Simulation summary

* InGaZnO₄ in the amorphous state, Ga atom (bonded to 4 O; 3.65 Å from the defect) at an O vacancy (charge 0; the missing O was bonded to 2 In and 1 Zn; nearest metals In at 1.7 Å, In at 2.0 Å, Zn at 2.6 Å, Ga at 3.4 Å and Ga at 3.7 Å): DFT-r2SCAN (remark: not checked against measurements; a learned potential made the glass; with the core hole its sign may differ) initial-state Ga 1s binding-energy shift (relative to its element's mean in the defect-free film) 0.02 eV, initial-state Ga 1s binding-energy shift (relative to the same atom without the defect) 0.07 eV